CHCHC(C)O adsorbed on Ru(10-15) | optB88-vdW//rev-vdW-DF2 (remark: the same calculation in rev-vdW-DF2 missed its lab check) | formation energy (gas-phase references: CH4, H2O, H2) 3.69 eV
originally bare m-HfO2(-111) slab with 3.1 S atoms/nm² substituted on O sites, 1.31 nm^2 surface supercell | r2SCAN+rVV10 | mean net atomic charge (Bader) of added S with 3 Hf neighbours -1.21 e | mean S-Hf bond length for added S bonded to 3 Hf 2.588 angstrom
Ge-Ge bond cleavage by NH3 in the germanium cluster model GeH2(GeH3)-GeH3 in water, microsolvated by 3 additional H2O, c(etchant) = 1 mol/L, direct path without an adduct | ωB97M-V/C-PCM//B3LYP-D4 (remark: this method missed its lab check; ωB97M-V's barriers for Ge and SiGe are far above those from measured etch rates) | Gibbs free energy barrier at 25 °C (largest rise from the reactants or any preceding minimum) 163.5 kJ mol⁻¹ | log10 of the Eyring rate constant per bond (s⁻¹) at 25 °C and 1 M etchant -15.8
low-density non-crystalline InGaZnO4 (mass density 5.53 g/cm³), O atom (bonded to 3 In and 1 Ga at 2.05 to 2.21 Å), quenched sample no. 2, free of defects | r2SCAN (remark: such values missed their lab check; a learned potential made the glass) | ¹⁷O quadrupolar coupling constant C_Q -2.00 MHz | electric field gradient asymmetry parameter 0.38
gas-phase reaction HfI4 + Si(CH3)(OSiH3)3 → Hf(CH3)I3 + SiI(OSiH3)3, second reactant: a molecular model of a methyl; surface modeled: a low-k organosilicate | ωB97X-D3(BJ) | reaction entropy ΔSr (298 K, 1 bar) 35.4 J/(mol K) | ΔZPE of reaction -6.9 kJ mol⁻¹
a parallel bilayer of HfS2 in AbC AbC stacking, sites lettered from the bottom, anions in capitals | optB86b-vdW (remark: not checked against measurements) | Ev vs. top-surface vacuum level -6.454 eV | CBM energy referenced to the top-surface vacuum level -5.345 eV
sapphire (aluminium oxide), iridium dopant on an aluminum site, total magnetic moment 1 μB for q = +1 and 0 μB for q = 0 | HSE06 (remark: such values missed their lab check) | spectral width of the emission at T = 0 K (e⁻ capture, initial q = +1) 0.71 eV | PL band width W(0 K) for hole capture by the 0 state 0.70 eV
2H-MoS2 (P63/mmc) with Nb on 2% of the Mo sites (3.7×10²⁰ cm⁻³), bulk layered crystal, periodic array of neutral dopants, at the undoped r2SCAN+rVV10 lattice, no spin-orbit coupling | TASK on r2SCAN+rVV10 geometries (remark: not checked against measurements) | energy of the VBM above the Fermi level for the undoped host at the same hole concentration, assuming rigid bands 0.252 eV | rigid-band density of states at the Fermi level of the undoped host at the same hole concentration 2.2e+21 per eV per cm³
gaseous SnHEt3, name: triethylhydridotin | ωB97M-V//ωB97X-D3(BJ) | C 2p weight in the hole orbital created by vertical ionization 64 % | Sn 5p weight in the hole orbital created by vertical ionization 18 % | H 1s weight in the hole orbital created by vertical ionization 13 % | √⟨r²⟩ of the orbital emptied upon vertical ionization 2.2 angstrom
an isolated pair of neutral O and Se atoms, lowest electronic state found, relative to the separate atoms | scalar-relativistic ωB97M-V (remark: not checked against measurements) | interatomic potential at 0.45 Å 764.2 eV | interatomic potential at 0.5 Å 561.0 eV | interatomic potential at 0.6 Å 321.8 eV | interatomic potential at 0.7 Å 194.3 eV | interatomic potential at 0.8 Å 114.8 eV | interatomic potential at 0.9 Å 64.81 eV
bare molybdenum(110), butanoic acid adsorbed, simulation cell cross-section 1.12 nm² | rev-vdW-DF2//r2SCAN+rVV10 (remark: this method missed its lab check on desorption) | energy of molecular adsorption, with negative values meaning bound -1.79 eV
a-In–Ga–Zn–O with cation ratio In:Ga:Zn = 2:1:2, O atom (bonded to 3 In and 1 Zn at 1.88 to 2.38 Å), quenched sample no. 2, free of defects | r2SCAN (remark: such values missed their lab check; a learned potential made the glass) | ¹⁷O quadrupolar coupling constant C_Q 3.42 MHz | electric field gradient asymmetry parameter 0.21
cubic ruthenium aluminide in Pm-3m, N bound to the Al vacancy, 1 Al and 4 Ru around N, one Ru hop giving V_Ru + Ru_Al, vacancy E_f included, N uptake from NH3 with H2 evolution, removed Al relative to its elemental phase | r2SCAN (remark: not checked against measurements) | solution energy E_sol excluding zero-point energy 4.78 eV | ZPE-corrected solution energy 4.38 eV
a free-standing (101) film of 12 cation layers cut from polar orthorhombic (Pca21) Hf0.5Zr0.5O2, polar axis c, Hf and Zr in alternate planes, with 3 H2O taken up on each face and 1 × (H⁺ taken off on the positive face and H⁺ added on the negative face) per 37 Å² cell | r2SCAN+rVV10 (remark: the same calculation in HSE06 missed its lab check; some molecules are loosely bound and turn easily; sensitive to the arrangement of H; the k-mesh can miss a band edge) | depth of the bulk valence band maximum below the vacuum level of the positive polar face 5.62 eV | ionisation energy from the bulk band edge (polarisation's negative face) 5.79 eV
hexagonal Ti2InC in P63/mmc, (10-10) single crystal, transport along [-12-10], fully diffuse surface scattering (p = 0) | r2SCAN + a Boltzmann size-effect model (remark: not checked against measurements; its bulk resistivity comes from a calculation that missed its lab check) | electrical resistivity as a 5 nm thin film at 295 K 29.3 uOhm cm | electrical resistivity as a 10 nm thin film at 295 K 18.9 uOhm cm | electrical resistivity as a 20 nm thin film at 295 K 13.4 uOhm cm
gaseous AgS, name: silver monosulfide | binary-encounter-Bethe (BEB) theory on Hartree-Fock orbitals with an ωB97M-V threshold (remark: not checked against measurements; Hartree-Fock's electronic state may differ from DFT's) | electron-impact total ionization cross section (TICS) at 70 eV 9.20 Å² | electron-impact total ionization cross section (TICS) at 100 eV 8.81 Å² | electron-impact total ionization cross section (TICS) at 200 eV 7.00 Å² | electron-impact total ionization cross section (TICS) at 500 eV 4.19 Å² | electron-impact total ionization cross section (TICS) at 1000 eV 2.57 Å²